DFT results

1. Mo(CO)₆ on an amorphous InGaZnO₄ film surface with [OH] = 6.9 nm⁻², non-dissociative adsorption, θ = 0.86 nm⁻²: ωB97M-V//r2SCAN+rVV10 (remark: not checked against measurements; one small patch, and a learned potential made the glass; the surface is metastable, as it has a lower form) ΔE_ads (negative means binding) -0.73 eV
2. HfO2 (space group P21/c), (010) surface, baddeleyite structure, axes a < b < c, β = 100°, 15.5 Å slab, relaxed in the 1×1 cell, cut between atomic planes 0.08 Å apart, with O outermost on both sides, for the Hf atom 1.06 Å below the outermost atom: r2SCAN (remark: may depend on the slab's thickness; the slab may have begun to change phase, so it may depend on the thickness) shortest Hf-O interatomic distance, lower of 2 distinct values 1.972 Å, nearest-neighbor Hf–O distance (larger of 2 distinct values) 1.982 Å
3. clean 2×1-reconstructed Si(001) surface, band of the Si-As stretch of AsH2 bonded to Si (mixed with the motion of the slab's own bonds; one mode per cell) at the reacting site after the step AsH3(g) → AsH2* + H* (at the two atoms of one dimer (bare Si and bare Ge)), cell area 2.4 nm²: PBEsol (remark: the product may have lower forms) average bond length for the stretching mode 2.385 Å
4. Al(CH₃)₃F* → Al(CH₃)₂F* + CH₃* on Ru(0001): harmonic transition-state theory on optB88-vdW//rev-vdW-DF2 (remark: the same calculation in rev-vdW-DF2 missed its lab check on barriers; a bond is so stretched that an adsorbate may be little more than its pieces; a pose with a barely broken bond is lower; a reactant or product has no intact minimum) log10 of the forward rate coefficient in s⁻¹ at 200 °C 11.7, log10 of the forward rate coefficient in s⁻¹ at 300 °C 11.8, log10 of the forward rate coefficient in s⁻¹ at 400 °C 11.8